Crystal  Case  Functional  Remark  Result
m-phase ZrO2 (P21/c) containing scandium at 3.12% and niobium at 3.12% of all cations  stress-free, one quasi-random Zr30ScNbO64 cell  r2SCAN+rVV10  not checked against measurements  shortest edge of the pseudocubic cell 5.120 Å; middle edge of the pseudocubic cell 5.224 Å; longest edge of the pseudocubic cell 5.283 Å
gas-phase reaction GeH3(OiPr) → GeH4 + Me2CO  -  transition-state theory on PBE0-D3(BJ)  not checked against measurements  log10 of the high-pressure rate constant in s⁻¹ (200 °C) -14.6; log10 of the high-pressure rate constant in s⁻¹ (300 °C) -9.8; log10 of the high-pressure rate constant in s⁻¹ (400 °C) -6.4